compound; system; theory; remark; result
P substituting for Cu at the coincidence interface of Al-terminated θ-CuAl2(001) with Ti(0001); one solute atom per 1.08 nm², matched at 3:15 surface cells, rotated by 15°, Ti strained by 0.1% and -3.6%; GGA-PBEsol; "the same calculation in r2SCAN missed its lab check; an idealized interface, with no sites tried inside the Ti; the partner has distorted; the interface was relaxed in a higher electronic state; the conductor would break within itself first; the fracture surfaces are metastable"; solute-induced change in the work of separation per solute atom in the Rice-Wang model, solute on the Ti side after fracture (negative = embrittling) -0.20 eV
Mg at the Ru(0001)/N-terminated WC-type TaN(0001) coincidence interface; one solute atom per 1.01 nm², matched at 16:13 surface cells, rotated by 13.9°, TaN strained by 2.2% and 2.2%; RPBE; "the same calculation in r2SCAN missed its lab check; an idealized interface, with no sites tried inside the TaN; the fracture surfaces are metastable"; solute-induced change in the work of separation per solute atom in the Rice-Wang model, solute on the Ru side after fracture (negative = embrittling) 0.55 eV
zinc at the coincidence-lattice interface between the (110) face of Mo and the (0001) face of Ti; one solute atom per 1.05 nm², matched at 15:14 surface cells, rotated by 0.4°, Ti strained by 1.4% and -0.6%; r²SCAN; "this method missed its lab check; an idealized interface, with no sites tried inside the Ti; the partner has distorted; may depend strongly on the coverage; the host has moments that may be an artifact"; "solute-induced change in the work of separation per solute atom in the Rice-Wang model, solute on the Mo side after fracture (negative = embrittling) 0.12 eV; change in the Griffith work of interfacial separation due to the solute (solute on the Mo fracture surface) 0.02 J m-2"
Br at the coincidence-site interface joining Mo(001) to TiN(001); one solute atom per 0.79 nm², matched at 8:9 surface cells, rotated by 45°, TiN strained by -0.7% and -0.7%; r²SCAN; "this method missed its lab check; an idealized interface, with no sites tried inside the TiN"; "Rice-Wang ΔW_sep per solute, solute retained on the cleaved TiN surface (< 0 embrittling) -2.96 eV; W_sep(segregated) − W_sep(clean) per unit area, solute on the TiN fracture surface -0.60 J m-2"
Sn at the coincidence-lattice interface between Rh(111) and Si-terminated 3C-SiC(111); one solute atom per 0.75 nm², matched at 4:3 surface cells, rotated by 30°, SiC strained by 0.7% and 0.7%; r²SCAN; "this method missed its lab check; an idealized interface, with no sites tried inside the SiC; the conductor would break within itself first"; "solute-induced change in the work of separation per solute atom in the Rice-Wang model, solute on the Rh side after fracture (negative = embrittling) -1.27 eV; change in the Griffith work of interfacial separation due to the solute (solute on the Rh fracture surface) -0.27 J m-2"
Ti substituting for W at the coincidence interface of tetragonal WSi2(110) with Ta-terminated WC-type TaN(0001); one solute atom per 0.71 nm², matched at 4:9 surface cells, rotated by 0.2°, TaN strained by 3.1% and 2.3%; r²SCAN; "this method missed its lab check; an idealized interface, with no sites tried inside the TaN; the host has moments that may be an artifact; the conductor would break within itself first"; "Rice-Wang ΔW_sep per solute, solute retained on the cleaved TaN surface (< 0 embrittling) 1.08 eV; W_sep(segregated) − W_sep(clean) per unit area, solute on the TaN fracture surface 0.24 J m-2"
Cl substituting for Si at the metastable form of the coincidence interface of Si-terminated NiSi2(111) with N-terminated TiN(111); one solute atom per 0.88 nm², matched at 7:12 surface cells, rotated by 10.9°, TiN strained by -2.8% and -2.8%; r²SCAN; "this method missed its lab check; an idealized interface, with no sites tried inside the TiN; the clean interface may be only metastable; the conductor would break within itself first; the fracture surfaces are metastable"; "Rice-Wang ΔW_sep per solute, solute retained on the cleaved NiSi2 surface (< 0 embrittling) -3.17 eV; W_sep(segregated) − W_sep(clean) per unit area, solute on the NiSi2 fracture surface -0.58 J m-2"
NiAl (CsCl prototype), Σ5 (210)[001] symmetric tilt GB, Mn on Al site; one solute atom per 0.73 nm²; RPBE; not checked against measurements; Δ(2γ_int) per solute atom in the Rice-Wang model, solute in the as-cleaved position (negative = embrittling) 0.36 eV
Cr at the coincidence interface of Rh(111) with O-terminated α-quartz SiO2(0001); one solute atom per 0.81 nm², matched at 13:4 surface cells, rotated by 13.9°, SiO2 strained by -1.5% and -1.5%; r²SCAN; "this method missed its lab check; an idealized interface, with no sites tried inside the SiO2; the host has moments that may be an artifact; the fracture surfaces are metastable; the bare oxygen-rich face may have a lower form"; "solute-induced change in the work of separation per solute atom in the Rice-Wang model, solute on the Rh side after fracture (negative = embrittling) 1.83 eV; change in the Griffith work of interfacial separation due to the solute (solute on the Rh fracture surface) 0.36 J m-2"
Ni at the Σ3 symmetric tilt boundary with (111) boundary plane and [1-10] tilt axis in fcc Rh; one solute atom per 0.75 nm²; RPBE; only its sign in r2SCAN was checked against measurements; Rice-Wang ΔW_sep per solute, most favorable free-surface site on either side of the fracture (< 0 embrittling) -0.07 eV
substitutional Cu on Ni sites at the (111) twin boundary of MnP-type NiSi; one solute atom per 1.14 nm²; r²SCAN; "not checked against measurements; the cut leaves faces that lie above the crystal's plain ones"; "Rice-Wang ΔW_sep per solute, most favorable free-surface site on either side of the fracture (< 0 embrittling) -0.47 eV; change in ideal work of separation per area, solute in its most stable free-surface site on either side -0.07 J m-2; segregation energy at the free surface for the solute in its preferred site on either fracture surface, zero at a substitutional site in bulk NiSi (negative = segregates) -1.01 eV"
TiSi2 (Strukturbericht C54), (101) twin boundary, P on Ti site; one solute atom per 0.80 nm², with a the shortest axis and c the longest; RPBE; not checked against measurements; Rice-Wang ΔW_sep per solute, most favorable free-surface site on either side of the fracture (< 0 embrittling) -2.79 eV
substitutional Mn on Al sites at the RuAl(110)/TaN(0001) interface (WC-type TaN, Ta-terminated); one solute atom per 1.51 nm², matched at 6:10 surface cells, rotated by 24.7°, TaN strained by 1.6% and -0.5%; RPBE; "the same calculation in r2SCAN missed its lab check; an idealized interface, with no sites tried inside the TaN; the conductor would break within itself first"; Rice-Wang ΔW_sep per solute, solute retained on the cleaved RuAl surface (< 0 embrittling) -0.03 eV
Ni dopant at the coincidence-site-lattice interface between Rh(111) and two stacked graphene sheets; one solute atom per 0.81 nm², matched at 13:16 surface cells, rotated by 13.9°, graphene strained by -1.6% and -1.6%; rev-vdW-DF2; "the same calculation in r2SCAN missed its lab check; an idealized interface, with no sites tried inside the graphene"; solute-induced change in the work of separation per solute atom in the Rice-Wang model, solute on the Rh side after fracture (negative = embrittling) 0.00 eV
Ag solute at the (20-21)[1-210] symmetrical tilt grain boundary in hcp Ru; one solute atom per 0.72 nm²; RPBE; only its sign in r2SCAN was checked against measurements; Δ(2γ_int) per solute atom in the Rice-Wang model, solute in the as-cleaved position (negative = embrittling) -1.09 eV
Re at the bcc W Σ5 (210)[001] symmetric tilt GB; one solute atom per 0.90 nm²; RPBE; only its sign in r2SCAN was checked against measurements; Rice-Wang ΔW_sep per solute, most favorable free-surface site on either side of the fracture (< 0 embrittling) 0.05 eV